Calculations on cubic BN (F-43m) with C on 1.56% of the N sites (1.3×10²¹ cm⁻³) (periodic array of neutral dopants, at the undoped r2SCAN lattice, site symmetry 3m, no spin-orbit coupling) with LAK on r2SCAN geometries (remark: not checked against measurements; another form is close in energy, and other methods may prefer it) yield a shift on doping of the fourth-lowest level into which the valence band edge splits (minority spin) of 0.914 eV and a spectral weight of the fourth-lowest level into which the valence band edge splits (minority spin) of 12 %.
Calculations on a regular C-O bond near the interface of SiO2 on 4H-SiC(1-100) (0.4 Å into the amorphous SiO2 from interface 1, total charge 0, reaction: C-O + H2O → C-OH + H-O) with RPBE (remark: one path at one site in one model; may include a change elsewhere in the stack; not checked against measurements) yield an energy of the transition state relative to the neutral site alone and H2O in the gas of 2.96 eV.
With r2SCAN-D4//ωB97X-D3(BJ), we obtain for the gas-phase dissociative electron attachment e⁻ + MgPhCl → MgCl⁻ + Ph (remark: not checked against measurements) a thermochemical threshold energy at 0 K of 1.38 eV.
Calculations on boron arsenide (#216) ((111)[112̄] shear with a fixed superimposed hydrostatic pressure of 4 GPa, other stresses relaxed to their hydrostatic values, stress and strain in excess of the hydrostatic preload) with r²SCAN yield a strain enthalpy (at 42% shear strain) of 543.3 meV/atom, a strain enthalpy (at 45.5% shear strain) of 605.7 meV/atom, a strain enthalpy (at 49% shear strain) of 667.8 meV/atom, a strain enthalpy (at 52.5% shear strain) of 729.0 meV/atom and a strain enthalpy (at 56% shear strain) of 788.9 meV/atom.
With r2SCAN on HSE06 geometries, we obtain for the Fᵢ–V_Ge complex in germanium (at the measured lattice, charge -1, spin 1, about Cs symmetry, nucleus: Ge with 4 Ge at 2.45 to 2.53 Å, 4.39 Å from the atom with the most spin, mean of 2 alike) (remark: the ground state is unsure; probably depends on the cell's size; the isotropic part lacks core polarization) an isotropic ⁷³Ge hyperfine coupling a of -16.2 MHz and an axial ⁷³Ge hyperfine coupling b (A∥ = a + 2b) of -1.26 MHz.
Calculations on the band of the wag of BH2 bonded to two Si (one mode per cell) at the reacting site after the step B2H6(g) → BH3* + BH3(g) (at the two atoms of one dimer (bare Si and bare Si)) on otherwise H-covered Si0.25Ge0.75(001)-2×1 (2.5 nm² cell) with GGA-PBEsol (remark: not checked against measurements; the product may have lower forms; rough, from few k-points) yield an infrared intensity (per cell, summed over both in-plane directions) of 23 km/mol.
Calculations on Ti at the Σ11 (332)[11̄0] symmetric tilt grain boundary of fcc Al (one solute per 1.12 nm² of boundary area) with r²SCAN (remark: only its sign was checked against measurements; may depend on the cell's size) yield a Rice-Wang change in the work of separation per solute atom (negative if embrittling) (solute at its most stable site on either fracture surface) of 0.13 eV and a change in the work of separation per area (solute at its most stable site on either fracture surface) of 0.02 J/m².
With r2SCAN+rVV10//rev-vdW-DF2, we obtain for the reaction CH3C(C)NCCHN* → CH3C(C)NC* + HCN* on Al/Co-terminated CoAl(110) precovered with 3.3 AlCl per nm² (0.91 nm² cell) (remark: not checked against measurements; the slab's lower magnetic state isn't used) a reaction energy (each species adsorbed separately) of -1.05 eV.
With HSE, we obtain for the Ge_Si–F_O complex in alpha-quartz silica (#154) (charge-state-specific ground-state geometry) (remark: the supercell may bias an open shell's anisotropy; not checked against measurements) a change in formation energy at a hydrostatic volume change of -1.5% (charge 0) of 68 meV, a change in formation energy at a hydrostatic volume change of +1.5% (charge 0) of -68 meV, a change in formation energy at -2% biaxial strain in the (001) plane (charge 0) of 147 meV, a change in formation energy at +2% biaxial strain in the (001) plane (charge 0) of -167 meV, a change in formation energy at -1% strain under uniaxial stress along [100] in the most favourable orientation (charge 0) of 21 meV and a change in formation energy at +1% strain under uniaxial stress along [100] in the most favourable orientation (charge 0) of -55 meV.
Calculations on the reaction C2* → 2 C* on Al-terminated Ni2Al3(10-11) with harmonic transition-state theory on optB88-vdW//rev-vdW-DF2 (remark: the same calculation in rev-vdW-DF2 missed its lab check on barriers; the saddle has no imaginary mode on a rigid slab; a much lower path may exist) yield a log10 of the forward rate constant in s⁻¹ (200 °C) of -8.4, a log10 of the forward rate constant in s⁻¹ (300 °C) of -4.7, a log10 of the forward rate constant in s⁻¹ (400 °C) of -2.1 and a log10 of the backward rate constant in s⁻¹ (300 °C, per site at unit coverages) of -15.9.
Calculations on a Zn atom (bonded to 4 O; 3.33 Å from the defect) at an O vacancy (charge +2; the missing O was bonded to 1 Ga and 2 Zn; nearest metals Zn at 1.9 Å, Ga at 2.4 Å, Zn at 2.4 Å, Ga at 2.7 Å and Zn at 2.8 Å) in amorphous Ga-Zn mixed oxide with a molar Ga-to-Zn ratio of 1:1 with r²SCAN (remark: such values missed their lab check; a learned potential made the glass) yield a quadrupole coupling C_Q of ⁶⁷Zn of 17.7 MHz and a field-gradient asymmetry η of 0.85.
Calculations on the Zn_Ga–Ca_Ga complex in monoclinic gallium oxide (charge -1, spin 1/2, on the Ga site with 4 O at a mean 1.84 Å and the Ga site with 6 O at a mean 2.00 Å, about C1 symmetry, nucleus: Ga with 4 O at 1.83 to 1.87 Å, 3.43 Å from the atom with the most spin) with DD-PBE0 on HSE06 geometries (remark: the isotropic part lacks core polarization) yield an isotropic ⁶⁹Ga hyperfine coupling a of -14.3 MHz and an axial ⁶⁹Ga hyperfine coupling b (A∥ = a + 2b) of 0.33 MHz.
Calculations on the fifth intermediate in the aqueous cleavage of the Si-N bond of Si(NH2)2(OH)-NHSiH3 (a cluster model of silicon nitride) by acid hydrolysis with H3O⁺ (4 further explicit waters, etchant at 1 mol/L, associative path; at this point: adduct) with ωB97M-V/SMD//B3LYP-D4 yield a Si-N Wiberg bond order (bond to the leaving group) of 0.42, an intrinsic atomic orbital charge on the central Si of 1.77 e and an intrinsic atomic orbital charge on the leaving N of -0.92 e.
Calculations on the elementary step HCl* → Cl* + H* on the Si-terminated PtSi(011) surface in the b < a < c axis setting, bearing 10.1 pre-adsorbed F per nm² (cell cross-section 1.58 nm^2) with optB88-vdW//rev-vdW-DF2 (remark: the same calculation in rev-vdW-DF2 missed its lab check on clean surfaces' barriers; the surface itself rearranges; the layer rearranges into a lower form than its reference; an adsorbed state may be short-lived; the layer has a lower arrangement that the search missed; the barrier may be far too high, as the path may not begin at the reactant's lowest pose; counts from the reactant's rearranged layer; the top may be too high, as its layer is in a higher form than the reactant's; may include a further rebuilding of the surface; the saddle is mainly another motion than the bond's breaking) yield an activation barrier from the adsorbed reactant of 0.54 eV.
Calculations on ruthenium interstitial embedded in the layer of an unsupported 2H-MoS₂ monolayer with r2SCAN+rVV10 (remark: the same atoms are lower as another defect; not checked against measurements) yield a formation energy when neutral (from hcp Ru) of 4.82 eV.
With optB88-vdW//rev-vdW-DF2, we obtain for N₂O* → NO* + N* on Ru(0001) at an hfac precoverage of 1.3 nm⁻² (1.59 nm² cell, hfac: hexafluoroacetylacetonate) (remark: the same calculation in rev-vdW-DF2 missed its lab check on clean surfaces' barriers; the clean surface's cell may differ in width) an energy of the transition state less that on the clean surface, both relative to the gas of 0.05 eV.
With PBEsol on rescaled r2SCAN geometries, we obtain for Cl at a vacancy trap on the N sublattice of hafnium nitride (#225) (Cl coordinated by 6 Hf and 12 N, vacancy formation energy included, Cl referenced to Cl₂ gas and removed N to elemental N) (remark: not checked against measurements) a solution energy (without zero-point energy) of 5.14 eV and a solution energy (with zero-point energy from r2SCAN) of 5.18 eV.
Calculations on H2 adsorbed on Si-terminated tetragonal WSi2(112) precovered with 7.2 F per nm² (1.24 nm² cell) with rev-vdW-DF2 (remark: the surface itself rearranges; may include a further rebuilding of the surface) yield a H-H bond length within the adsorbate of 0.75 Å.
With HSE06 on r2SCAN geometries, we obtain for an O atom (bonded to 2 In and 1 Ga; 3.83 Å from the defect) at interstitial H (charge +1; as a hydroxyl; nearest metals Ga at 2.3 Å, Ga at 2.4 Å, In at 2.8 Å, Ga at 2.9 Å and In at 3.0 Å) in amorphous In-Ga-Zn oxide (In:Ga:Zn = 1:2:1) (remark: such values missed their lab check; a learned potential made the glass; includes a lasting rearrangement of the glass) a quadrupole coupling C_Q of ¹⁷O of 5.46 MHz.
Calculations on the Σ5 (210)[001] symmetric tilt grain boundary in CsCl-type NiAl (extension normal to the interface at 0 K, in-plane cell vectors frozen, 88-site bicrystal, minimum width 5.7 Å, interfaces 14 Å apart, 450 eV kinetic energy cutoff, strain relative to the solute-free bicrystal length, tensile stress positive) with GGA-PBEsol yield a normal stress (at 0% strain) of 0.2 GPa, a normal stress (at 3% strain) of 7.2 GPa, a normal stress (at 6% strain) of 11.9 GPa, a normal stress (at 9% strain) of 15.7 GPa, a normal stress (at 12% strain) of 18.8 GPa and a normal stress (at 13.5% strain) of 19.9 GPa.
With r2SCAN+rVV10, we obtain for the reaction SiH3* → SiH2* + H* (decomposition of an adsorbed fragment; the group's H moves to a surface As atom that is three or more bonds from its site, and its Si atom bonds to a surface Ga atom that is two bonds from its site) at a threefold atom at the trench's edge and the dimer atom that it bears (Ga-SiH3 and As-H) on otherwise clean GaAs(001)-β2(2×4) (2.55 nm² cell) a H-As distance at the transition state (a bond that the reaction forms) of 1.71 Å, a Si-Ga distance at the transition state (a bond that the reaction forms) of 2.88 Å, a Si-H distance at the transition state (a bond that the reaction breaks) of 1.93 Å and a lower bound on the transition state's imaginary frequency of 628 cm-1.
Calculations on the aqueous cleavage of the Hf-O bond of Hf(OSiH3)2(OH)-OSiH3 (a cluster model of a silicate of Hf) by H2O2 (keeping its O-O bond) (3 further explicit waters, etchant at 1 mol/L, a path on which the metal first binds the new group) with ωB97M-V/C-PCM//B3LYP-D4 (remark: this method missed its lab check; the change with temperature is unreliable; the metal has fewer neighbors than in many solids, so may react far more easily than its film; the metal may hold too few waters; ωB97M-V's barriers on metals are below measured ones; forms with a further bridge, which can be much lower, were left out) yield a log10 of the Eyring rate per bond in s⁻¹ (80 °C, 1 mol/L of etchant) of 2.6.
With r2SCAN+rVV10, we obtain for a bilayer of GaSe-type GaInSe2 (Se-Ga-In-Se from the bottom) on GaSe-type GaInSe2 (Se-In-Ga-Se from the bottom) sliding from AbbA BaaB to AbbA CbbC stacking (stacking listed bottom to top, anions in uppercase) (remark: not checked against measurements; rough, as the fitted sliding curve is poor) a sliding barrier (out of AbbA CbbC stacking) of 17.83 meV per unit cell, a sliding barrier per area (out of AbbA CbbC stacking) of 1.373 meV/Å² and a sliding barrier (out of AbbA BaaB stacking) of 16.08 meV per unit cell.
Calculations on vacancy-assisted K migration in gold (#225) (occupying the Au lattice site, associated with a missing Au atom) with r²SCAN (remark: this method missed its lab check on differences between solutes) yield an activation energy of diffusion with equilibrium vacancies of 0.51 eV and an activation energy of diffusion at a fixed vacancy concentration of 0.08 eV.